formula & symmetry & case & measured & theory & remark & result \\
\hline
KBeAs & P-6m2 & - & - & PBEsol & - & elastic Debye temperature 375.7 K \\
CaThI₂Br₄ & #5 & - & - & r2SCAN+D3(BJ) & - & highest zone-centre vibration of the computed cell 208.8 cm⁻¹; energy of mixing from CaThI6 and CaThBr6 in the C2/m structure -1.576 meV/atom \\
BaCdOSe & #186 & - & - & PBEsol & - & static dielectric constant 11.9 \\
PoCl & C2/m & +2.25% biaxial strain in the (001) plane, other dimensions held & - & HSE06+D3(BJ) & - & computed band gap 0.98 eV \\
W₂VSi₆ & #21 & - & - & PBEsol & without LO-TO splitting & highest zone-center phonon frequency 452 cm⁻¹ \\
MnGe₄SSe₄ & #160 & - & - & PET-OMat-S (machine-learned potential) & not the ground state & formation energy -0.26 eV per atom \\
barium antimonate & #12 & - & - & r2SCAN+D3(BJ) & - & formation energy -1.96 eV per atom \\
KPS2 & P-3m1 & - & - & PBEsol & - & transverse speed of sound in a polycrystal 3.539 km/s; elastic Debye temperature 425.1 K \\
CsKH₂S₂ & #6 & - & - & vdW-DF3-opt2 & - & mean electron effective mass 0.38 electron masses \\
stibnite antimony trisulfide & #62 & uniaxial strain ∥ [001]: -1% & unstrained Sb2S3 (antimonite, Pnma): band gap 1.7 eV & r2SCAN+rVV10 & - & computed band gap 1.45 eV \\
TaNb₂Ga & #123 & - & - & PBEsol & - & lowest optical phonon at the zone centre (negative if imaginary) 149.0 cm⁻¹; resistivity from phonons at 300 K (in the basal plane) 24.21 μΩ cm; resistivity from phonons at 300 K (along c) 16.98 μΩ cm; electron-phonon coupling constant λ 0.277; electrons' mean free path at 300 K 7.804 nm \\
PdIn & #194 & - & - & LDA (VWN) & doubtful & mean Fermi velocity 8.522 10⁵ m/s \\
TaRhZn₂ & #99 & - & - & PBEsol & - & lowest optical phonon at the zone centre (negative if imaginary) 127.9 cm⁻¹; resistivity from phonons at 300 K (in the basal plane) 57.18 μΩ cm; resistivity from phonons at 300 K (along c) 29.55 μΩ cm; electron-phonon coupling constant λ 0.473; electrons' mean free path at 300 K 12.01 nm \\
CaPdAu₆ & #139 & - & - & PBEsol & - & bulk modulus 140 GPa \\
MgMn₂Hg₂Te₅ & #44 & - & - & PBEsol & not the ground state & lowest optical phonon at the zone centre (negative if imaginary) 20.47 cm⁻¹ \\
ScHf4Ti & Amm2 & -2.4% biaxial strain in the (100) plane & - & PBEsol+DMFT & - & largest lasting moment of a d shell in the paramagnet 0.151 μB; largest instantaneous moment of a d shell 1.636 μB; mass enhancement of the quasiparticles 1.060 \\